- gaseous WBr2⁺, quartet, cation of: tungsten dibromide: ωB97X-D3(BJ) ω_1 (harmonic, 3 modes in ascending order) 46 cm⁻¹, ω_2 (harmonic, 3 modes in ascending order) 300 cm⁻¹, ω_3 (harmonic, 3 modes in ascending order) 353 cm⁻¹
- InGaZnO<sub>4</sub> (amorphous), O atom (bonded to 2 In and 1 Zn; 2.61 Å from the defect) at interstitial H (charge -1; as H on metal; nearest metals In at 1.8 Å, In at 2.0 Å, Ga at 3.0 Å, Ga at 3.0 Å and In at 3.1 Å): HSE06 on r2SCAN geometries (remark: such values missed their lab check; a learned potential made the glass; usually not the lowest form at this charge; includes a lasting rearrangement of the glass) ¹⁷O C_Q 5.73 MHz
- Sr<sub>4</sub>Zr<sub>3</sub>O<sub>10</sub> [P2<sub>1</sub>/c, no. 14]: LDA (remark: the Ruddlesden-Popper cell can't hold tilts that may lower it) ε(0) (at 0 K) 27.1
- reactant complex (RC) for gas-phase formation of MoH(N(SiH3)2)(CO)5 from Mo(CO)5 and SiH3NHSiH3, singlet; second reactant: a molecular model of an imide bridge; surface modeled: silicon nitride: PBE0-D3(BJ)//ωB97X-D3(BJ) (remark: not checked against measurements) relative enthalpy at 298 K (vs. separated reactants) -99.9 kJ mol⁻¹
- monoclinic TaTe<sub>2</sub> [C2/m, no. 12], r2SCAN-relaxed structure, b < c < a: LAK + Boltzmann transport with a constant mean free path (remark: the same calculation in r2SCAN missed its lab check; without dispersion, so weakly bound layers or chains may lie too far apart; so anisotropic that a polycrystal's value can lie far from the mean) apparent carrier conc. n<sub>Hall</sub> at 295 K (from magnitude of avg. R<sub>H</sub>) 0.982 ×10²² cm⁻³, Hall mobility per nanometre of carrier mean free path (T = 295 K) 1.64 cm²/(V s)
- gas-phase dissociative ionization e⁻ + P(iPr)Cl2 → P(iPr)Cl⁺ + Cl + 2 e⁻: B2GP-PLYP-D3(BJ)//ωB97X-D3(BJ) (remark: not checked against measurements) minimum energy thermochemically required for the reaction at 0 K 11.31 eV
- amorphous oxide with a metal composition of In:Ga:Zn = 2:2:1, O atom (neighbours Ga at 1.82 Å (which has 4 O), Ga at 1.97 Å (4 O), In at 2.13 Å (6 O), Zn at 2.30 Å (5 O)), pristine structure from quench run 4, 1 eV line broadening, absolute energy scale set by the measured peak of ZnO: r2SCAN with a full core hole (remark: not checked against measurements; a learned potential made the glass) maximum cross-section σ<sub>max</sub> of the 1st of 4 O K-edge absorption peaks 1.12 Mb, O K-edge XANES peak height (absolute cross section, 2nd of 4 peaks) 0.81 Mb, maximum cross-section of the 3rd of 4 peaks in the O K-edge absorption spectrum 0.47 Mb, O K-edge absorption cross section at the 4th of 4 peaks 0.45 Mb
- amorphous SiO<sub>2</sub> with 4.1 OH groups/nm², Zr atom (in C7H11NZr; bonded to N and 5 C, and to 2 O of the surface) of the adsorbed product of the step O-H* + O-Zr(C5H5)(NMe2)2* → (O)2Zr(C5H5)(NMe2)* + HNMe2 (earlier: ZrCp(NMe2)3 binds at O-H and loses NMe2 as HNMe2), coverage 0.69 × 10¹⁴ cm⁻²: r2SCAN ΔSCF on r2SCAN+rVV10 geometries (remark: not checked against measurements; one small patch, and a learned potential made the glass; the surface is metastable, as it has a lower form; the product may have lower forms; less sure for a transition metal in a compound) core-level Zr 3d5/2 binding-energy shift (relative to Zr bonded to 3 N and 5 C in gaseous ZrCp(NMe2)3) 2.07 eV, initial-state part of the Zr 3d5/2 shift (relative to Zr bonded to 3 N and 5 C in gaseous ZrCp(NMe2)3) 2.35 eV, final-state (screening) part of the Zr 3d5/2 shift (relative to Zr bonded to 3 N and 5 C in gaseous ZrCp(NMe2)3) -0.28 eV
- gaseous TiF4(NCMe), NCMe: acetonitrile: PBE0-D3(BJ) molecular dipole 8.17 D, HOMO energy level -10.75 eV, calculated ε<sub>LUMO</sub> − ε<sub>HOMO</sub> 8.64 eV, ZPE 148.3 kJ mol⁻¹, standard entropy S° at 298 K 422 J/(mol K), harmonic frequency of the strongest IR band 774 cm⁻¹
- clean C(100)-(2×1) surface of diamond, with symmetric dimers, after uptake of 4.0 O atoms/nm², reaction H2O(g) → O(surface) + H2(g), surface area of 1.01 nm² per cell: rev-vdW-DF2//r2SCAN+rVV10 (remark: r2SCAN+rVV10 missed its lab check on metals; a rebuilt layer, which a real surface needn't reach; its electronic state is in doubt; r2SCAN+rVV10's magnetism here may be an artefact) average reaction energy from zero to this coverage -0.43 eV
- near-interface regular oxygen atom, a-Al<sub>2</sub>O<sub>3</sub> on a-InGaZn<sub>4</sub>O<sub>7</sub>, 6.7 Å into the amorphous InGaZn4O7 from interface 2, total charge +1, reaction: O-H → H on another O, sought towards the channel's middle: HSE06 + transition-state theory with a kT/h prefactor (remark: one path at one site in one model; not checked against measurements) log10 of the ZPE-corrected forward rate constant in s⁻¹ at 125 °C 4.4, log10 of the ZPE-corrected forward rate constant in s⁻¹ at 400 °C 8.1
- the gas-phase protolysis Al(CH3)3 + H2O2 → Al(CH3)2(OOH) + CH4: transition-state theory with Eckart tunneling on PBE0-D3(BJ)//ωB97X-D3(BJ) (remark: the same calculation in ωB97M-V missed its lab check on rates; overstated, as the saddle lies below the reactants) log10 of the bimolecular rate constant in cm³/(molecule·s) at 100 °C (high-pressure limit) -12.3, log10 of the bimolecular rate constant in cm³/(molecule·s) at 200 °C (high-pressure limit) -12.5, log10 of the bimolecular rate constant in cm³/(molecule·s) at 300 °C (high-pressure limit) -12.7, log10 of the bimolecular rate constant in cm³/(molecule·s) at 400 °C (high-pressure limit) -12.7
- N(CH<sub>3</sub>)<sub>3</sub>(ads) on Ir(111), in-plane cell area 1.03 nm²: rev-vdW-DF2 Φ at 1.0 adsorbates per nm² 4.41 eV, mean atoms-in-molecules (Bader) net charge per adsorbate at 1.0 per square nanometre 0.20 e, Φ at 1.9 adsorbates per nm² 3.59 eV, mean atoms-in-molecules (Bader) net charge per adsorbate at 1.9 per square nanometre 0.14 e, Φ at 2.9 adsorbates per nm² 3.13 eV, mean atoms-in-molecules (Bader) net charge per adsorbate at 2.9 per square nanometre 0.10 e
- gas-phase negative ion formation via e⁻ + TiH<sub>2</sub> → TiH⁻ + H: r2SCAN-D4//ωB97X-D3(BJ) (remark: not checked against measurements) minimum energy thermochemically required for the reaction at 0 K 2.05 eV
- 2H-MoSe2 [P63/mmc], Ga on Mo's site, with the pure elements as reservoirs: r2SCAN+rVV10 with HSE06 band edges (remark: not checked against measurements) formation energy for E<sub>F</sub> in the middle of the band gap 3.74 eV, lowest-formation-energy charge state at midgap -1 e
- cyclo[C(CH<sub>2</sub>CH<sub>3</sub>)CH<sub>2</sub>CH<sub>2</sub>CH<sub>2</sub>CH]/CoSi<sub>2</sub>(111) adsorption system (Si-terminated surface): rev-vdW-DF2 (remark: this method missed its lab check on binding energies) adsorption Gibbs free energy ΔG<sub>ads</sub>(T, p) at T = 200 °C and p = 10 Pa, harmonic approximation 0.55 eV, adsorption Gibbs free energy ΔG<sub>ads</sub>(T, p) at T = 300 °C and p = 10 Pa, harmonic approximation 0.80 eV, adsorption Gibbs free energy ΔG<sub>ads</sub>(T, p) at T = 400 °C and p = 10 Pa, harmonic approximation 1.06 eV
- loss of one H atom from adsorbed Ti(NH<sub>3</sub>)I to the N/Ti-terminated TiN(100) surface, leaving Ti(NH<sub>2</sub>)I* and H*: rev-vdW-DF2 N–H distance in the transition state, breaking bond 1.34 Å, imaginary frequency of the transition state (magnitude, rigid slab) 1364 cm⁻¹, net Bader charge of the adsorbate at the transition state 0.27 e, ZPVE correction to the forward barrier height -0.13 eV
- 4H-SiC [P63mc], W on Si's site, 4H polytype, charge -1, spin 3/2, on the hexagonal site of Si, about C3v symmetry, nucleus: W with 4 C at 2.03 to 2.09 Å, part of the defect and with the most spin: PBEsol on HSE06 geometries (remark: transition-metal guests' couplings missed their lab check; a mean over unlike nuclei or directions; the orbital term is left out, and may be large; the isotropic part lacks core polarization) dipolar hyperfine constant T(¹⁸³W) (A∥ = A<sub>iso</sub> + 2T) 9.50 MHz
- TiO<sub>2</sub> in the rutile structure with Al on 4 of the Ti sites and vacancies on 2 of the O sites in 8 formula units, most stable of the configurations considered, sp. gr. P1, a ≤ b (ideal rutile axes), single domain at 0 K, cell fixed at its stress-free shape and volume: LDA (remark: the same calculation in r2SCAN+rVV10 missed its lab check; the rutile cell is probably only metastable; undoped rutile TiO2 comes out much too soft) mean zero-frequency dielectric permittivity ε(0) 23.5, static dielectric constant along a 25.2, static relative permittivity along the b axis 26.4, static dielectric constant along c 18.8
- bixbyite In<sub>2</sub>O<sub>3</sub> [Ia-3, no. 206], point defect N<sub>O</sub>, charge 0, spin 1/2, about C1 symmetry, nucleus: In with 1 N at 2.13 Å and 5 O at 2.17 to 2.25 Å, 2.13 Å from the atom with the most spin: HSE06 (remark: the isotropic part lacks core polarization) Fermi contact hyperfine parameter a of ¹¹⁵In -194 MHz, ¹¹⁵In dipolar hyperfine coupling T (A∥ = A<sub>iso</sub> + 2T) -1.72 MHz
- Ge(100)-(2×1) with each dimer carrying OH on one atom and H on the other, OH always on the same side of the row, reaction O-H* + BCl3 → O-BCl2* + HCl (first ligand exchange), A = 1.28 nm² per surface cell: HSE06-D3(BJ)//r2SCAN+rVV10 (remark: r2SCAN+rVV10 missed its lab check on barriers) activation energy from the adsorbed state 0.99 eV, transition-state energy relative to the separated reactants -0.52 eV, reverse barrier from the adsorbed products 0.57 eV
- gas-phase dissociative electron attachment e⁻ + Zr(OMe)3(SMe) → Zr(OMe)3 + SMe⁻: B2GP-PLYP-D3(BJ)//ωB97X-D3(BJ) (remark: not checked against measurements) minimum energy thermochemically required for the reaction at 0 K 1.99 eV
- decomposition of adsorbed CHC(C)C(CH<sub>3</sub>)CO to adsorbed CCC(CH<sub>3</sub>)CO and adsorbed CH on the Ru(10-15) surface: RPBE//rev-vdW-DF2 activation barrier relative to the adsorbed reactant 1.53 eV
- alpha-Al<sub>2</sub>O<sub>3</sub>, point defect P<sub>O</sub>, q = +5, off-site relaxation to a geometry resembling P_i + neighboring vacancy: PBEsol interatomic distance from P to each of its 2 nearest O among the neighbours of P and of its original site 1.56 Å, P–O stretching force constant for the 2 nearest O atoms among the neighbors of P and of its initial site 32.7 eV/Å², interatomic distance from P to each of its 2 nearest Al among the neighbours of P and of its original site 2.88 Å, P–Al stretching force constant for the 2 nearest Al atoms among the neighbors of P and of its initial site 2.2 eV/Å², d(P–Al) for the 3rd–4th closest Al atoms among the neighbours of P and of its original site 2.94 Å, stretching constant k(P–Al) for the 3rd–4th nearest Al among atoms neighboring P or its starting site 3.2 eV/Å²
- clean Si<sub>0.5</sub>Ge<sub>0.5</sub>(100) p(2x2) slab with tilted dimers, recoil ejection of Ge from the surface, kick along the outward normal to the Ge atom, which has 2 Ge-Ge and 1 Ge-Si bonds to the surface and is outermost, 1.22 nm² cell at 0 K: HSE06 on r2SCAN geometries (remark: not checked against measurements) unrelaxed removal energy of neutral Ge (all atoms fixed) 5.56 eV
- amorphous In-Zn mixed oxide with a molar In-to-Zn ratio of 1:1, In atom (bonded to 5 O at 1.99 to 2.23 Å), quenched structure 3, no defects: r2SCAN with semicore states (remark: such values missed their lab check, which had only other elements; a learned potential made the glass) ¹¹⁵In nuclear quadrupole coupling constant (C_Q) -149 MHz
- Al substituting for W in amorphous W<sub>36</sub>Si<sub>14</sub>N<sub>50</sub>, site-averaged: RPBE on r2SCAN geometries (remark: not checked against measurements; a learned potential made the glass; only 1 site gave a value; sites were chosen for an easy hop of the host's atom) solute–vacancy binding energy for an adjacent W vacancy (positive = attraction) 0.36 eV, vacancy-hop activation energy relative to W self-diffusion (migration barrier difference minus binding energy) -0.89 eV
- bare W(110) slab, reaction [I]* + Hf(NMe2)4 → NMe2* + [I]Hf(NMe2)3 (Hf(NMe2)4 = tetrakis(dimethylamido)hafnium) at a full inhibitor layer of iodoethane (bound by EtI → C2H4* + I* + ½ H2; 2.7 per nm²), A = 1.48 nm² per cell: r2SCAN+rVV10 (remark: an unconfirmed saddle) reacting Hf-I distance at the transition state 3.41 Å, reacting Hf-N distance at the transition state 2.47 Å, reacting N-W distance at the transition state 2.60 Å
- gas-phase dissociative ionization e⁻ + GaH2(NHMe) → GaH(NHMe) + H⁺ + 2 e⁻: B2GP-PLYP-D3(BJ)//ωB97X-D3(BJ) (remark: not checked against measurements) minimum energy thermochemically required for the reaction at 0 K 16.99 eV
- hcp Tl, crystal structure from r2SCAN: r2SCAN areal ballistic conductance for transport normal to the (0001) plane 0.791 ×10¹⁵ S/m², areal ballistic conductance for transport normal to the (10-10) plane 0.603 ×10¹⁵ S/m², areal ballistic conductance for transport normal to the (11-20) plane 0.571 ×10¹⁵ S/m², areal ballistic conductance for transport normal to the (10-11) plane 0.657 ×10¹⁵ S/m²
- alpha-GaN, point defect N<sub>i</sub>, charge 0, spin 1/2, about Cs symmetry, nucleus: N with 1 N at 1.34 Å and 2 Ga at 1.88 to 1.90 Å, part of the defect and with the most spin: r2SCAN on HSE06 geometries quadrupolar coupling constant C<sub>Q</sub> for nitrogen-14 -3.04 MHz, atomic spin population (Voronoi partitioning) 0.609 electrons
- hydroxylated hexagonal La2O3(0001), with 10.0 OH per nm², reaction O-H* + HfCl4 → O-HfCl3* + HCl, 1.20 nm² cell: HSE06-D3(BJ)//r2SCAN+rVV10 (remark: r2SCAN+rVV10 missed its lab check on barriers; a higher saddle may lie on the way; other bonds change too; the saddle may be that of another motion; the slab has a lower form; the surface has many forms, and lower ones may exist) transition-state energy relative to the separated reactants -2.75 eV